Computed values

Experimentally, BaC2 (I4/mmm) has a = 4.4, c = 7.06 Å (C11 type).
Q: What does AM05 give for CaC2-type barium dicarbide?
A: The lattice constant a is 4.345 Å and the lattice constant c is 7.197 Å.

Q: What does RPBE give for full-Heusler Ru2VSi?
A: The spin moment of V is 0.86 μB.